Computed values

Task: estimate the rVV10 result for TeSe3O8 (space group #6) (remark: doubtful: the cell and its end members may not have kept one structure).
Answer: energy of mixing from SeO2 and TeO2 in the Pmc21 structure 0.688 meV/atom